clean (110) surface of tungsten, C atom (in CH3Al; bonded to 3 H and Al) of reacted AlMe3 (split into CH3Al (on W) and 2 × CH3 (on W)), surface concentration Γ = 0.88 nm⁻² by r2SCAN ΔSCF on r2SCAN+rVV10 geometries (remark: its lab check passed, but had no case like this; other products may be lower) -> C 1s binding energy (referenced to the Fermi level, calibrated to one measured line) 283.42 eV
the 180° domain wall on (010) in polar orthorhombic (Pca21) ZrO2, with the tetragonal pattern kept and the polar layers in register, strained across the polar axis by +3% along a and 0% along b by HSE06 on r2SCAN+rVV10 geometries (remark: not checked against measurements) -> computed bandgap (of a single domain, on the supercell's k-mesh) 5.49 eV, computed bandgap (with the walls, on the supercell's k-mesh) 5.38 eV, upward shift of the valence band top from its single-domain position 0.16 eV, ΔE_CBM (vs. single domain) 0.04 eV
H atom loss from gaseous GeH(NH2) to form Ge(NH2) by PBE0-D3(BJ)//ωB97X-D3(BJ) (remark: not checked against measurements) -> bond cleavage energy at 0 K 2.82 eV
TiN(001)/HfO2(010)/TiN(001) heterostructure with HfO2 in the monoclinic phase, O atom (bonded to 3 Hf at 2.04 to 2.15 Å; 3.1 Å from the defect's centre; 4.4 Å into the monoclinic HfO2(010) from the electrode's outer plane) at an O vacancy (4.3 Å into the monoclinic HfO2(010) from the electrode's outer plane) in a stack by r²SCAN (remark: one small model of the interface; the stack has a lower, rebuilt form; includes a wider rearrangement of the stack) -> net atomic charge of O from Bader analysis of the ground state -1.38 e
(10-18)[1-210] symmetrical tilt boundary in hexagonal close-packed ruthenium by PBEsol + Landauer transport (remark: the same calculation in r2SCAN missed its lab check) -> specific resistance 0.691 fΩ m², mean probability of electron backscattering at the interface 54.2 %, Landauer conductance per unit cross-sectional area 0.7836 ×10¹⁵ S/m²
amorphous InGaZnO4 (cooled at 3 K/ps), O atom (bonded to 3 In and 1 Zn; 3.62 Å from the defect) at interstitial H (charge -1; as a hydroxyl; nearest metals Ga at 2.5 Å, Zn at 2.5 Å, In at 2.6 Å, In at 2.6 Å and Zn at 3.3 Å) by HSE06 on r2SCAN geometries (remark: such values missed their lab check; a learned potential made the glass; it may ionize in a larger cell; metals trap two of the electrons, and in HSE06 such forms are almost never as stable as charge +1) -> ¹⁷O QCC (C_Q) -2.46 MHz
GaSb [#216], Mn substituting for Ga at the (110) antiphase boundary, in the q = -1 charge state by r²SCAN (remark: not checked against measurements) -> E_seg at the site nearest the fault plane, negative for binding 0.382 eV, E_seg at the most stable site near the fault, negative for binding -0.027 eV
Cl on O's site in amorphous In-Ga-Zn oxide (In:Ga:Zn = 2:2:1), at an O site originally bonded to Ga at 1.93 Å, In at 2.09 Å, Zn at 2.15 Å, In at 2.15 Å, Fermi level at the conduction band minimum, against ½Cl2 and ½O2 by HSE06 (remark: a learned potential made the glass; not checked against measurements; one site in one model) -> ΔE_f (charge +1) 2.62 eV